First-principles data

PBEsol predicts that Ba4MgO5 [I4/m, no. 87] (remark: without LO-TO splitting) has a highest Γ-point phonon frequency of 367 cm⁻¹.
PET-OMat-S (machine-learned potential) predicts that Co3IrN [Pm-3m] (remark: without LO-TO splitting) has a highest Γ-point phonon frequency of 512 cm⁻¹.
optB88-vdW predicts that SrTlO6Br [P312, no. 149] (remark: without LO-TO splitting) has a highest Γ-point phonon frequency of 565 cm⁻¹.
MACE-MPA-0 (machine-learned potential) gives Co2NiPd3 [P3m1] (remark: without LO-TO splitting) a highest Γ-point phonon frequency of 256 cm⁻¹.
r2SCAN+rVV10 predicts that TiSCl [C2/m, no. 12] (remark: without LO-TO splitting) has a highest Γ-point phonon frequency of 423 cm⁻¹.
PBEsol gives In4GaN4As [I-4m2] (remark: without LO-TO splitting) a highest Γ-point phonon frequency of 534 cm⁻¹.
PBEsol predicts that MgCdZn2O4 [Pm, no. 6] ((010) in-plane biaxial strain of +1%) (remark: without LO-TO splitting) has a highest Γ-point phonon frequency of 577 cm⁻¹.
PBEsol predicts that CuCoGe [P-62m, no. 189] (remark: without LO-TO splitting) has a highest Γ-point phonon frequency of 295 cm⁻¹.
MACE-MPA-0 (machine-learned potential) gives NaSbTe2 [C2/c, no. 15] (remark: without LO-TO splitting) a highest Γ-point phonon frequency of 136 cm⁻¹.
SG4 predicts that Hf3Ti3CoSb2 [P-62m] (remark: without LO-TO splitting) has a highest Γ-point phonon frequency of 242 cm⁻¹.
MACE-MPA-0 (machine-learned potential) predicts that GaAl2P3 [P3m1, no. 156] (uniaxial [0001] strain of +1.6%) (remark: without LO-TO splitting) has a highest Γ-point phonon frequency of 427 cm⁻¹.
MACE-MPA-0+D3(BJ) (machine-learned potential) gives HfZr2S6 [C2/m, no. 12] (remark: without LO-TO splitting) a highest Γ-point phonon frequency of 330 cm⁻¹.
PBEsol gives HfMoNb [I4mm, no. 107] (remark: without LO-TO splitting) a highest Γ-point phonon frequency of 240 cm⁻¹.
SevenNet-l3i5 (machine-learned potential) gives Ir7Co [Fm-3m, no. 225] (remark: without LO-TO splitting) a highest Γ-point phonon frequency of 187 cm⁻¹.
SevenNet-0 (machine-learned potential) gives Hf3CrN4 [R-3m, no. 166] (remark: without LO-TO splitting) a highest Γ-point phonon frequency of 590 cm⁻¹.
PBEsol gives ReO3 [P6/mmm] (remark: without LO-TO splitting) a highest Γ-point phonon frequency of 863 cm⁻¹.